Simulation summary

When monoclinic Rb2SiS3 (space group No. 12) is calculated with strained cells' stresses (r2SCAN), the longitudinal elastic stiffness given to AMSET is 29 GPa.